{"compound": "amorphous In-Ga-Zn oxide (In:Ga:Zn = 2:3:1)", "system": "Ga atom (neighbours O at 1.82, 1.83 and 1.86 Å; H at 1.64 Å; nearest metal Ga at 3.01 Å; 1.64 Å from the defect) at an O vacancy holding two H (charge +2; as one H on metal and a hydroxyl; the missing O was bonded to 1 In and 2 Ga; nearest metals Ga at 1.9 Å, In at 1.9 Å, Ga at 3.1 Å, Ga at 3.2 Å and Ga at 3.6 Å)", "method": "r2SCAN ΔSCF", "remark": "not checked against measurements; a learned potential made the glass; includes a lasting rearrangement of the glass; without the cell's charged background, about 0.2 eV higher per unit of positive charge", "core-level Ga 2p binding-energy shift (relative to its element's mean in the defect-free film) [eV]": 0.34}
{"compound": "amorphous indium zinc oxide with an atomic In:Zn ratio of 1:1", "system": "O atom (of a hydroxyl; neighbours In at 2.12 Å (which has 6 O), In at 2.18 Å (6 O); H at 1.007 Å; 1.01 Å from the defect) at interstitial H (charge -1; as a hydroxyl; nearest metals In at 2.5 Å, In at 2.7 Å, In at 2.8 Å, In at 2.8 Å and In at 3.1 Å)", "method": "LAK ΔSCF on r2SCAN geometries", "remark": "a learned potential made the glass; it may ionize in a larger cell; metals trap two of the electrons, and in HSE06 such forms are almost never as stable as charge +1; without the cell's charged background, about 0.2 eV higher per unit of positive charge", "core-level O 1s binding-energy shift (relative to its element's mean in the defect-free film) [eV]": 1.17}
{"compound": "vacant Ga site near the interface of pseudomorphic Al0.5Ga0.5N on GaN(0001)", "system": "GaN side of interface 1, the Ga-face (0001) of GaN facing Al0.5Ga0.5N, 3.6 Å in, 4 N neighbours", "method": "HISS", "remark": "one site in one model; a metastable level in HSE06; the defect moves or rebonds away from this site; a broken-symmetry spin state; the same calculation in HSE06 missed its lab check", "transition level above valence band of GaN (+2/+1) [eV]": 0.33}
{"compound": "hafnium nitride", "space_group": "Fm-3m", "system": "free-standing (100) slab, 1.35 nm thick,, 6-layer slab", "method": "r2SCAN meta-GGA", "remark": "this method missed its lab check on elements' work functions", "work function [eV]": 2.09}
{"compound": "Ge(110), with one H on each top Ge atom", "system": "etch step Br2(g) → Br (on a further Ge and a further Ge) + Br (on a further H), with the surface's Ge-Ge and Ge-H parted, which frees HBr (the first reaction of Br2 near the Ge-Ge back bond of (*Ge)(*GeH)2GeH), 1.36 nm² cell", "method": "HSE06-D3(BJ)//r2SCAN+rVV10", "remark": "not checked against measurements", "adsorption energy before reaction (negative if bound) [eV]": -0.39, "reaction energy (from the separated reactants to the product) [eV]": -0.56}
{"compound": "aqueous oxidation of the Si-Ge bond of Si(OH)-Ge at a corner of a ten-atom cage cut from silicon and capped with H, as on a (111) face, with Si elsewhere (a cluster model of SiGe) by peracetic acid", "system": "3 extra explicit H2O, [etchant] = 1 M, multistep oxidation pathway", "method": "LC-ωPBE-D3(BJ)/SMD//B3LYP-D4", "remark": "this method missed its lab check", "Gibbs energy of the reactant complex relative to the separated reactants (25 °C) [kJ/mol]": 13.8, "Gibbs energy of the first transition state relative to the separated reactants (Si-O forms and H transfer, 25 °C) [kJ/mol]": 76.7, "Gibbs energy of the intermediate relative to the separated reactants (adduct, 25 °C) [kJ/mol]": 75.1, "Gibbs energy of the second transition state relative to the separated reactants (Ge-O forms, Si-Ge breaks and O-O breaks, 25 °C) [kJ/mol]": 108.6, "Gibbs energy of the product complex relative to the separated reactants (25 °C) [kJ/mol]": -416.7}
{"compound": "bridged organosilica glass (SiCOH) with 25% CH2 and 75% O bridges (simulated as Si32C16O48H32)", "system": "reaction Si-C + H2S → Si-SH + H-C of one molecule with one Si-C bond, lowest identified by screening such bonds", "method": "r2SCAN+rVV10", "remark": "barely checked against measurements; the glass is a bond-switching model; probably about 0.2 eV too low, to judge by coupled cluster on molecules", "transition-state energy (relative to the free gas and the empty glass) [eV]": 1.77}
{"compound": "clean c-TaN(100) with a distorted structure", "system": "N atom (bonded to Ta of the surface) of adsorbed atomic N, adsorption density 0.65 nm⁻²", "method": "r2SCAN ΔSCF on r2SCAN+rVV10 geometries", "remark": "not checked against measurements; the thin slab distorts; the surface is metastable, as it has a lower form; the slab is probably too thin, so it may be 0.4 eV off; a bond of the surface opens", "core-level N 1s binding-energy shift (relative to N bonded to 3 H in gaseous NH3, after adding the adsorbate-free surface's work function) [eV]": -7.37, "initial-state part of the N 1s shift (relative to N bonded to 3 H in gaseous NH3, after adding the adsorbate-free surface's work function) [eV]": -2.25, "final-state (screening) part of the N 1s shift (relative to N bonded to 3 H in gaseous NH3, after adding the adsorbate-free surface's work function) [eV]": -5.12}
{"compound": "a-In–Ga–Zn–O with cation ratio In:Ga:Zn = 10:1:1", "system": "Zn atom (bonded to 4 O; 2.74 Å from the defect) at an O vacancy holding one H (charge -1; as H on metal; the missing O was bonded to 4 In; nearest metals In at 1.7 Å, In at 1.9 Å, In at 2.6 Å, In at 2.6 Å and In at 4.0 Å)", "method": "LAK on r2SCAN geometries", "remark": "such values missed their lab check; a learned potential made the glass; it may ionize in a larger cell; metals trap two of the electrons, and in HSE06 such forms are almost never as stable as charge +1", "quadrupole coupling C_Q of ⁶⁷Zn [MHz]": -16.5}
{"compound": "a CuInP2S6-type monolayer of CuInP2Se6", "system": "at +2% biaxial strain, relaxed from a polar start, dipole pointing up", "method": "DFT (PBEsol)", "remark": "not checked against measurements", "valence band maximum relative to the vacuum above [eV]": -5.526, "conduction band minimum relative to the vacuum above [eV]": -4.615}
{"compound": "pristine (110) face of RuAl", "system": "ordered monolayer of the thiol C8H18S (R-SH → RS* + ½ H2, R = octyl), surface density 3.99 molecules per nm², 1 in each cell", "method": "r2SCAN+rVV10 on rev-vdW-DF2 geometries", "remark": "not checked against measurements; r2SCAN+rVV10's magnetism here may be an artefact", "reaction energy per molecule (from the uncoated surface and the gas, negative if favourable) [eV]": -2.89, "work function of the uncoated surface [eV]": 4.81}
{"compound": "fluorinated α-Al2O3(0001) with 5.1 singly coordinated and 5.1 bridging F per nm²", "system": "recoil ejection of F from the surface, one trajectory with 14.99 eV imparted along the outward normal to F lying 2.33 Å below the uppermost atom and held to the surface by 3 F-Al bonds, 1.37 nm² surface cell at 0 K", "method": "r2SCAN molecular dynamics", "force pulling the F back (at 45.65 fs) [eV/Å]": 1.13, "force pulling the F back (at 58.72 fs) [eV/Å]": 0.52, "force pulling the F back (at 71.16 fs) [eV/Å]": 0.27}
{"compound": "the reaction MoO2Cl2* → MoOCl2* + O* on Mo(321) precovered with 16.2 B per nm²", "system": "1.11 nm² cell", "method": "RPBE//rev-vdW-DF2", "remark": "it may split as it lands; the search may have missed a lower arrangement of the layer", "activation barrier from the adsorbed reactant [eV]": 1.40}
{"compound": "transition state for the gas-phase silylation reaction MoBr4 + Si2Cl6 → Mo(SiCl3)Br3 + SiBrCl3", "system": "triplet PES", "method": "ωB97X-D3(BJ)", "magnitude of the imaginary frequency [cm-1]": 41, "Mo-Cl distance (additional bond between the two reactants) [Å]": 2.56, "Mo-Cl Mayer bond order (additional bond between the two reactants)": 0.49, "Mo-Si distance (additional bond between the two reactants) [Å]": 2.75, "Mo-Si Mayer bond order (additional bond between the two reactants)": 0.50, "total Hirshfeld charge on the first reactant's atoms [e]": -0.07}
{"compound": "interstitial O near the a-SiO2/a-InGaZnO4 interface (model 2)", "system": "amorphous SiO2 layer, 0.4 Å away from interface 2, bonded to 2 oxygen when the charge is +2, and to 1 silicon and 2 zinc when it is -2", "method": "HISS", "remark": "one site in one model; includes a wider rearrangement of the stack; the same calculation in HSE06 missed its lab check", "transition level above valence band of amorphous InGaZnO4 (0/-1) [eV]": 1.94}
{"compound": "amorphous indium zinc oxide with an atomic In:Zn ratio of 2:1", "system": "O atom (neighbours Zn at 1.97 Å (which has 4 O), Zn at 2.08 Å (4 O), In at 2.12 Å (5 O), In at 2.23 Å (6 O)), quenched sample no. 6, free of defects, convolved with a 1 eV broadening function, energies calibrated on the observed peak of ZnO", "method": "r2SCAN with a full core hole", "remark": "not checked against measurements; a learned potential made the glass", "peak cross-section of the O K-edge absorption (1st of 3 peaks) [Mb]": 1.03, "peak cross-section of the O K-edge absorption (2nd of 3 peaks) [Mb]": 0.82, "peak cross-section of the O K-edge absorption (3rd of 3 peaks) [Mb]": 0.50}